Calculated properties

We ran r2SCAN+rVV10 on IrCu4Al5 (P4/mmm) and found that its computed Eg is 0.0 eV.
When InSc2Se (R3m) is calculated with rSCAN, the computed Eg is 0.0 eV.